Formula	Space group	Case	Theory	Share of the mode's kinetic energy (on the defect's F)	Share of the mode's kinetic energy (on a Ga 1.91 Å from the defect's F)	Share of the mode's kinetic energy (on the defect's O)	Share of the mode's kinetic energy (on an N 2.35 Å from the defect's F, the higher in share of 2 such)	Share of the mode's kinetic energy (on an N 2.35 Å from the defect's F, the lower in share of 2 such)	Angle of the motion from the c axis (for the defect's F) [degrees]
wurtzite GaN	P63mc	O on N's site next to interstitial F, charge 0, Cs symmetry, local vibrational mode: the 3rd highest of 5, mainly a stretch of Ga-F, in a phonon gap	DFT-r2SCAN	0.63	0.07	0.04	0.03	0.03	54